Computed values

[r²SCAN+rVV10] W (100) (Im-3m) covered by CoGa3 (100) (P42/mnm): work of separation = 4.49 J/m², shortest distance across = 2.45 Å, contact potential = 0.179 eV
[r²SCAN+rVV10] Im-3m Ra(110) on Im-3m W(110): work of separation = 1.78 J/m², shortest distance across = 3.10 Å, contact potential = -2.64 eV
[r²SCAN+rVV10] LuMg (110) (Pm-3m) covered by Li (110) (Im-3m), lattice match 2: work of separation = 1.44 J/m², shortest distance across = 2.89 Å, contact potential = -0.619 eV
[r²SCAN+rVV10] InSe (0001) (R3m) covered by BaZrO3 (100) (Pm-3m): work of separation = 0.341 J/m², shortest distance across = 3.24 Å, interface dipole = 0.156 eV
[r²SCAN+rVV10] FeB (210) (Pnma) covered by Al (100) (Fm-3m): work of separation = 2.98 J/m², shortest distance across = 2.13 Å, contact potential = -0.730 eV
[r²SCAN+rVV10] NiSi (111) (Pnma) covered by CuSe2 (010) (Pnnm): work of separation = 1.84 J/m², shortest distance across = 2.33 Å, contact potential = 0.713 eV
[r²SCAN+rVV10] AcOCl (001) (P4/nmm) covered by ZnTe (100) (F-43m): work of separation = 0.504 J/m², shortest distance across = 2.66 Å, interface dipole = 0.405 eV
[r²SCAN+rVV10] Zr3N4 (100) (Pnma) covered by Sc3InN (111) (Pm-3m) (remark: this method failed a lab check: work of separation): work of separation = 2.76 J/m²
[r²SCAN+rVV10] Mg2SiO4 (100) (Pnma) covered by Au (100) (Fm-3m) (remark: this method failed a lab check: work of separation): work of separation = 0.856 J/m²
[r²SCAN+rVV10] ZnS (10-10) (P63mc) [4H polytype] covered by SrH2 (001) (Pnma): work of separation = 1.15 J/m², shortest distance across = 1.65 Å, interface dipole = -2.76 eV
[r²SCAN+rVV10] Hf3AlN (010) (Cmcm) covered by ZrRu (110) (Pm-3m): work of separation = 4.59 J/m², shortest distance across = 2.85 Å, contact potential = 0.0521 eV
[r²SCAN+rVV10] Ag2ZnSnS4 (001) (I-42m) covered by MgS (100) (Fm-3m): work of separation = 0.450 J/m², shortest distance across = 2.58 Å, interface dipole = -0.781 eV
[r²SCAN+rVV10] 4H SiC (11-20) covered by PbTe (100) (Fm-3m): work of separation = 1.03 J/m², shortest distance across = 2.20 Å, interface dipole = -0.906 eV
[r²SCAN+rVV10] AlGaAs2 (100) (P-4m2) [zincblende (110)] covered by NbAs (103) (I41md), lattice match 2 (remark: this method failed a lab check: work of separation): work of separation = 0.947 J/m²
[r²SCAN+rVV10] MgO (100) (Fm-3m) covered by PbS (100) (Fm-3m), lattice match 2: work of separation = 0.465 J/m², shortest distance across = 2.75 Å, interface dipole = 0.330 eV
[r²SCAN+rVV10] GaN (110) (F-43m) covered by NaMgF3 (001) (Pnma): work of separation = 1.63 J/m², shortest distance across = 1.89 Å, interface dipole = -1.21 eV